HSE06 run on SnCuAu₂ (space group P4/mmm, #123) finished: formation enthalpy = -0.02 eV atom⁻¹
MS-B86bl run on CdPbSe₂ (space group P4/mmm, #123) finished: formation enthalpy = -0.40 eV atom⁻¹
PBEsol run on FeCsO₂ (space group Fd-3m, #227) (remark: not the ground state; doubtful) finished: formation enthalpy = -1.32 eV atom⁻¹
HSE06 run on AgBC₄As₄ (space group P-43m, #215) finished: formation enthalpy = 1.26 eV atom⁻¹
MACE-MPA-0 (machine-learned potential) run on Ni₆PdIr₂Fe₃ (space group Pmm2, #25) finished: formation enthalpy = -0.06 eV atom⁻¹
rev-vdW-DF2 run on ordered ReSe₀.₇₅Te₁.₂₅ (space group Cm, #8) finished: formation enthalpy = -0.02 eV atom⁻¹
PET-OMat-S (machine-learned potential) run on InB₄N₂As₃ (space group R3m, #160) (remark: doubtful: it includes the strain energy of another functional's geometry) finished: formation enthalpy = 0.15 eV atom⁻¹
HSE06 run on BaTiSe3 (space group I4/mcm) (remark: doubtful: it includes the strain energy of another functional's geometry) finished: formation enthalpy = -1.61 eV atom⁻¹
PBEsol run on ZnHgPbTe₃ (space group I4mm, #107) finished: formation enthalpy = -0.13 eV atom⁻¹
PBEsol run on HfTa2VC3 (space group R3m) finished: formation enthalpy = -0.59 eV atom⁻¹
LDA run on C₅H₈NO₃PSe (space group P2₁/c, #14) (remark: doubtful: it includes the strain energy of another functional's geometry) finished: formation enthalpy = -0.64 eV atom⁻¹
LDA run on CoNi₇ (space group R-3m, #166) (remark: doubtful: it includes the strain energy of another functional's geometry) finished: formation enthalpy = 0.13 eV atom⁻¹
SOGGA run on ordered ZrNBr₀.₂₅Cl₀.₂₅I₀.₅ (space group Aem2, #39) (remark: doubtful: it includes the strain energy of another functional's geometry) finished: formation enthalpy = -1.71 eV atom⁻¹
MACE-MPA-0 (machine-learned potential) run on Al₂AgSe₄ (space group P-42m, #111) finished: formation enthalpy = -0.60 eV atom⁻¹
SG4 run on PbCu₆ (space group R-3m, #166) finished: formation enthalpy = 0.16 eV atom⁻¹
HSE06 run on FeLiSe₂ (space group I-42d, #122) (remark: not the ground state; doubtful: it includes the strain energy of another functional's geometry) finished: formation enthalpy = -0.53 eV atom⁻¹
N12 run on AlGaHgSe₃Te (space group P1, #1) finished: formation enthalpy = -0.47 eV atom⁻¹
LDA run on SnZr₂P (space group P6₃/mmc, #194) (remark: doubtful: it includes the strain energy of another functional's geometry) finished: formation enthalpy = -1.08 eV atom⁻¹
PBEsol run on Pt₃Ti₂ (space group Cmcm, #63) finished: formation enthalpy = -0.92 eV atom⁻¹
HSE06 run on Mo₂SnS₂Se₄ (space group P3m1, #156) (remark: doubtful: it includes the strain energy of another functional's geometry) finished: formation enthalpy = -0.34 eV atom⁻¹
rev-vdW-DF2 run on germanium(IV) selenide (space group P4₁2₁2, #92) finished: formation enthalpy = -0.16 eV atom⁻¹; vs experiment: GeSe2 (phase not stated): formation enthalpy -93.2 kJ/mol (298.15 K)
PBE+U run on V₃FeMnO₁₀ (space group C2/m, #12) finished: formation enthalpy = -2.13 eV atom⁻¹
r2SCAN+rVV10 run on 1T-TaS2 (space group P-3m1) finished: formation enthalpy = -1.26 eV atom⁻¹; vs experiment: TaS2 (phase not stated): formation enthalpy -84.6 kcal/mol (298 K)
r2SCAN run on Mg3Cd2ZnTe6 (space group P-4m2) finished: formation enthalpy = -0.80 eV atom⁻¹
r2SCAN+D3(BJ) run on GaAlSe₂Te (space group R3m, #160) finished: formation enthalpy = -0.64 eV atom⁻¹
r2SCAN+rVV10 run on Mn₃As₂O₈ (space group P-1, #2) (remark: not the ground state; doubtful: it includes the strain energy of another functional's geometry) finished: formation enthalpy = -1.73 eV atom⁻¹; vs experiment: Mn3As2O8 (phase not stated): formation enthalpy -2366.3 kJ/mol (single crystal, 298.15 K)
r2SCAN run on TiO2 (space group P6222), started as P3221 finished: formation enthalpy = -3.22 eV atom⁻¹; vs experiment: TiO2 (phase not stated): formation enthalpy -939.7 kJ/mol (298.15 K)
LDA run on Pd4Ag2Hg (space group Immm) (remark: doubtful: it includes the strain energy of another functional's geometry) finished: formation enthalpy = -0.20 eV atom⁻¹
LDA run on Ag₂NiCo (space group P-6m2, #187) (remark: doubtful: it includes the strain energy of another functional's geometry) finished: formation enthalpy = 0.43 eV atom⁻¹
HSE06 run on Ti3Sn (space group Pm-3m) finished: formation enthalpy = -0.28 eV atom⁻¹
LDA run on Al7P2N3Sb2 (space group Cm) (remark: doubtful: it includes the strain energy of another functional's geometry) finished: formation enthalpy = -0.71 eV atom⁻¹
MACE-MPA-0 (machine-learned potential) run on Mo₅Ta₂ (space group C2/m, #12) finished: formation enthalpy = -0.14 eV atom⁻¹